Computed values

| Compound | Space group | System | Functional | Remark | Result |
|---|---|---|---|---|---|
| Mo2Pd3 | - | (001) film, about 10 Å thick ({100} on the underlying cubic axes), with Pt for the outermost Pd | GGA-PBEsol | - | density of states within about 0.2 eV of the Fermi energy 1.030 states/eV per atom |
| Ti3MoRu2 | P4/mmm | Au-for-Ru substitution (Au_{Ru}), 1 of 8 replaced | GGA-PBEsol | - | density of states within about 0.4 eV of the Fermi energy 0.670 states/eV per atom |
| ScPd4Au3 | I4/mmm | - | SevenNet-0 (machine-learned potential) | - | bulk elastic modulus 145 GPa |
| Ta5Nb4Pd | P4/mmm | neutral vacant Ta site (Va_{Ta}) (next to 8 Nb and 6 Ta), 40-atom simulation cell | rMS-RPBEl | - | density of states within about 0.4 eV of the Fermi energy 1.107 states/eV per atom |
| Ge3C | Imm2 | - | TPSS | - | theoretical E_g 0.00 eV |
| CaCuZnAl (11-20) surface | R3m | 4.2 Å slab | r²SCAN | - | theoretical E_g 0.00 eV |
| MgHgS2 | Cm | - | GGA-PBEsol | - | bulk elastic modulus 58 GPa |
| PtCoO2 | R-3m | Mo-for-Co substitution (Mo_{Co}), 1 of 7 replaced | r²SCAN | - | a 2.859 Å; length of lattice vector c 17.94 Å; average nearest-neighbor distance at the 6-coordinate dopant site 2.037 Å; volume change per atom 3.448 % |
| Sc4In2O (0 0 1) surface | I4/mmm | 22.6 Å slab | HSE | doubtful: it includes the strain energy of another functional's geometry | γ_surf 0.78 J m⁻² |
| In4GaAs3Sb2 | Cm | (010) surface, 6.6 Å film | PBEsol+D3(BJ) | doubtful: it includes the strain energy of another functional's geometry | γ_surf 0.78 J m⁻² |
| ScPd (1 1 0) surface | Cmcm | 9.4 Å slab | MS-PBEl | - | density of states within about 0.2 eV of the Fermi energy 0.804 states/eV per atom |
| Li4BaAs2 | R-3m | - | SevenNet-l3i5 (machine-learned potential) | - | stiffness matrix element C44 17.19 GPa; Poisson's ratio (Voigt–Reuss–Hill average) 0.179; speed of sound (longitudinal, polycrystalline) 3.984 km/s; transverse wave speed c_T in a polycrystalline solid 2.492 km/s; elastic-constant Debye temperature T_D 297.3 K |